Simulation summary

* the aqueous equilibrium [Au(NO3)(H2O)] + NO3⁻ ⇌ [Au(NO3)2]⁻ + H2O, ligand, in any protonation state: nitrate: ωB97M-V/SMD//B3LYP-D4 with 12 explicit outer waters (remark: this method missed its lab check; the method's mean absolute error on like measurements is 2.5 log units) binding constant expressed as log10 K at 25 °C -3.2, standard molar Gibbs energy of reaction at 25 °C 18.1 kJ mol⁻¹